First-principles data

Task: estimate the r2SCAN on r2SCAN+rVV10 geometries result for an F atom (bonded to Al of the surface) of reacted SF4 (split into F2OS (with O from the slab, with no bond to the surface), HF (with H from the slab, with no bond to the surface) and F (on Al)) on amorphous Al2O3 with 7.2 OH per nm² (coverage 0.90 per nm²) (remark: one small patch, and a learned potential made the glass; the surface is metastable, as it has a lower form; other products may be lower).
Answer: Bader charge of F (ground state) -0.85 e, Bader charge of F (with the core hole, counting its charge) -0.01 e and adsorbate's gain of Bader electrons with the core hole (which overstates the charge transfer) 0.14

Task: estimate the r2SCAN + SOC result for CsHg [P1̄] (crystal structure from r²SCAN, cell edges a, b, c in order of increasing length).
Answer: mean Fermi velocity 2.73 ×10⁵ m/s